Crystal; Case; Functional; Remark; Energy relative to the wurtzite phase [meV per formula unit]
gallium-doped zinc blende ZnO, 4.17% of cation sites, with vacancy compensation on 2.08% of cation sites; no applied stress, one SQS realization with cell contents Zn45Ga2O48; HSE06 on r2SCAN+rVV10 geometries; not checked against measurements; 24.3
rock salt GaN with Zn on 25% of the cation sites and Sn on 25% of the cation sites; stress-free, one quasi-random Ga24Zn12Sn12N48 cell; LDA; the same calculation in r2SCAN+rVV10 missed its lab check; 590.1
zb-GaN:Ca,Ge with Ca on 4.17% and Ge on 4.17% of cation sites; no applied stress, one SQS realization with cell contents Ga44Ca2Ge2N48; HSE06 on r2SCAN+rVV10 geometries; not checked against measurements; 33.5
zb-GaN:Sr,Hf with Sr on 4.17% and Hf on 4.17% of cation sites; no applied stress, one SQS realization with cell contents Ga44Sr2Hf2N48; LDA; not checked against measurements; 33.4
zinc blende GaN with Be on 25% of the cation sites and Si on 25% of the cation sites; stress-free, one quasi-random Ga24Be12Si12N48 cell; r2SCAN; not checked against measurements; -14.7
B3 (zinc blende) Al0.67Sc0.33N with 8.33% of the anion sites substituted by As; no applied stress, one SQS realization with cell contents Al32Sc16N44As4; r2SCAN+rVV10; not checked against measurements; 104.7
planar-constrained hexagonal h-AlN with 12.5% of the cations replaced by Li and 12.5% by Ta; no applied stress, one SQS realization with cell contents Al36Li6Ta6N48; r2SCAN; not checked against measurements; 51.1
rock-salt AlN co-doped with 4.17 at.% Sr and 4.17 at.% Ti (cation basis); no applied stress, one SQS realization with cell contents Al44Sr2Ti2N48; r2SCAN+rVV10; this method missed its lab check; 357.6